First-principles data

At the MS-B86bl level, monoclinic Ta<sub>2</sub>Mo<sub>2</sub>WCrN<sub>6</sub> in Cm (remark: doubtful: it includes the strain energy of another functional's geometry) shows an enthalpy of mixing ΔH<sub>mix</sub> from the C2/m end members Ta<sub>2</sub>Mo<sub>3</sub>CrN<sub>6</sub> and Ta<sub>2</sub>W<sub>3</sub>CrN<sub>6</sub> of 0.668 meV per atom.